Calculated properties

## CsK2InO3 (C2/m)
r2SCAN results
main component V_zz of the EFG tensor at Cs: 6.35 ×10²¹ V/m²
Cs-site field-gradient asymmetry parameter: 0.07
magnitude of C_Q(Cs): 0.527 MHz
highest-frequency Cs NQR line: 0.113 MHz
main component V_zz of the EFG tensor at In: 15.3 ×10²¹ V/m²
In-site field-gradient asymmetry parameter: 0.13

## Zr2Ti5Ni2Al (P4/mbm)
r2SCAN results
main component V_zz of the EFG tensor at Zr: -4.46 ×10²¹ V/m²
Zr-site field-gradient asymmetry parameter: 0.31
magnitude of C_Q(Zr): 19.0 MHz
highest-frequency Zr NQR line: 5.59 MHz
main component V_zz of the EFG tensor at Ni: 7.50 ×10²¹ V/m²
Ni-site field-gradient asymmetry parameter: 0.15

## PaIrAl (P-62m)
r2SCAN results
main component V_zz of the EFG tensor at Al: -1.35 ×10²¹ V/m²
Al-site field-gradient asymmetry parameter: 0.38
magnitude of C_Q(Al): 4.79 MHz
highest-frequency Al NQR line: 1.40 MHz

## CoTi4(PO4)6 (R-3)
r2SCAN+U results
main component V_zz of the EFG tensor at Co: -7.63 ×10²¹ V/m²
Co-site field-gradient asymmetry parameter: 0.88
magnitude of C_Q(Co): 77.5 MHz
highest-frequency Co NQR line: 15.2 MHz
main component V_zz of the EFG tensor at P: -1.73 ×10²¹ V/m²
P-site field-gradient asymmetry parameter: 0.66

## Mg3Ag4In (R-3m)
r2SCAN results
main component V_zz of the EFG tensor at In: 1.91 ×10²¹ V/m²
In-site field-gradient asymmetry parameter: 0.00
magnitude of C_Q(In): 35.6 MHz
highest-frequency In NQR line: 5.94 MHz

## MnGaAlO4 (Cmcm)
r2SCAN+U results
main component V_zz of the EFG tensor at Mn: 2.44 ×10²¹ V/m²
Mn-site field-gradient asymmetry parameter: 0.01
magnitude of C_Q(Mn): 19.5 MHz
highest-frequency Mn NQR line: 5.83 MHz
main component V_zz of the EFG tensor at Ga: 7.60 ×10²¹ V/m²
Ga-site field-gradient asymmetry parameter: 0.66

## Y5Ni2In4 (Pbam)
r2SCAN results
main component V_zz of the EFG tensor at Ni: 5.81 ×10²¹ V/m²
Ni-site field-gradient asymmetry parameter: 0.36
magnitude of C_Q(Ni): 22.8 MHz
highest-frequency Ni NQR line: 11.6 MHz

## TiCuGeSi (P4/nmm)
r2SCAN results
main component V_zz of the EFG tensor at Si: -2.95 ×10²¹ V/m²
Si-site field-gradient asymmetry parameter: 0.00